First-principles data

compound, theory, ground-state spin multiplicity
gaseous ZrI3, ωB97M-V//PBE0-D3(BJ), 2